First-principles data

1. K3PrDy2O6 (C2/m): HSE06 (remark: 4f levels left out) calculated least direct gap 5.40 eV
2. Al4Sb3As (P-43m): GW (G₀W₀@r²SCAN) calculated least direct gap 1.83 eV, quasiparticle weight at valence top 0.78, quasiparticle weight at conduction bottom 0.79, calculated band gap with spin-orbit coupling 1.52 eV, calculated least direct gap with spin-orbit coupling 1.64 eV
3. LiMnF4·H2O (Pnma): HSE06 calculated least direct gap 3.74 eV
4. Rb7CuAu4O2 (Immm): r2SCAN calculated least direct gap 0.44 eV, calculated band gap with spin-orbit coupling 0.34 eV
5. TiV(PO4)2 (P1): r²SCAN+U calculated least direct gap 0.79 eV
6. Ra3USe7 (Imm2): HSE06 calculated least direct gap 1.95 eV
7. Na3V(BO3)(PO4) (P21/m): HSE06 calculated least direct gap 3.36 eV
8. KIn5Br6 (C2/m): HSE06 calculated least direct gap 2.17 eV, calculated band gap with spin-orbit coupling 2.13 eV
9. BaCuZnF7 (P21/c): HSE06 calculated least direct gap 3.23 eV
10. C26H24N6O8 (P-1): HSE06 calculated least direct gap 3.31 eV, calculated band gap with spin-orbit coupling 3.31 eV
11. BaMnPtO6 (P312): r2SCAN calculated least direct gap 0.60 eV, calculated band gap with spin-orbit coupling 0.00 eV
12. Rb2SnI3Br (Immm): HSE06 calculated least direct gap 1.21 eV, calculated band gap with spin-orbit coupling 1.05 eV, calculated least direct gap with spin-orbit coupling 1.05 eV
13. Fr4NaCl5 (R-3m): HSE06 calculated least direct gap 5.47 eV, calculated band gap with spin-orbit coupling 5.32 eV, calculated least direct gap with spin-orbit coupling 5.39 eV
14. Na5Mo2F13 (C2/m): HSE06 calculated least direct gap 3.97 eV
15. CdPdPt2O6 (Cmmm): r2SCAN calculated least direct gap 0.87 eV, calculated band gap with spin-orbit coupling 0.83 eV
16. Cs2PbICl3 (I4mm): HSE06 calculated least direct gap 3.26 eV, calculated band gap with spin-orbit coupling 2.35 eV, calculated least direct gap with spin-orbit coupling 2.35 eV
17. ZrCoRuGa (F-43m): HSE06 calculated least direct gap 0.56 eV
18. La2CuRhO6 (P21/m): HSE06 calculated least direct gap 0.73 eV
19. MgZrO3 (Pnma): r2SCAN calculated least direct gap 4.56 eV
20. LiYCr2O8 (I-4m2): r2SCAN calculated least direct gap 2.39 eV
21. Cs2CrF6 (Fm-3m): HSE06 calculated least direct gap 3.33 eV
22. RbYMnSe3 (Cmcm): HSE06 calculated least direct gap 3.02 eV
23. Mg3CoBr8 (R-3m): HSE06 calculated least direct gap 3.77 eV
24. CsTlNbBr6 (C2/c): HSE06 calculated least direct gap 1.52 eV
25. C18H24I2 (P-1): HSE06 calculated least direct gap 4.46 eV, calculated band gap with spin-orbit coupling 4.17 eV, calculated least direct gap with spin-orbit coupling 4.32 eV
26. TlYIn2Br6 (R3): HSE06 calculated least direct gap 3.65 eV, calculated band gap with spin-orbit coupling 3.39 eV, calculated least direct gap with spin-orbit coupling 3.45 eV
27. BaSrLa4O8 (Pmc21): HSE06 calculated least direct gap 4.67 eV, calculated band gap with spin-orbit coupling 4.56 eV
28. Li3CrCl6 (R-3): HSE06 calculated least direct gap 4.19 eV
29. EuReN3 (C2/c): r2SCAN calculated least direct gap 0.14 eV, calculated band gap with spin-orbit coupling 0.08 eV
30. brezinaite (Cr3S4) (C2/m): HSE06 calculated least direct gap 0.69 eV
31. olivine-type CaMnGeO4: HSE06 calculated least direct gap 3.46 eV
32. Rb2AuTaS4 (Fddd): HSE06 calculated least direct gap 2.93 eV, calculated band gap with spin-orbit coupling 2.70 eV, calculated least direct gap with spin-orbit coupling 2.88 eV